Computed values

LaFCl2 in C2/c by GGA-PBEsol -> mean distance between the lanthanum site and the 2 closest atoms 2.282 Å